[r2SCAN+rVV10] BuOH adsorbed on Mo(110), with half a layer of O in threefold hollows (2×1), coverage 0.89 per nm², intact: shortest bond from adsorbate O to surface Mo = 2.36 Å, largest change in C-O bond length on adsorption = 0.050 Å, largest change in O-H bond length on adsorption = 0.012 Å, largest change in C-H bond length on adsorption = -0.011 Å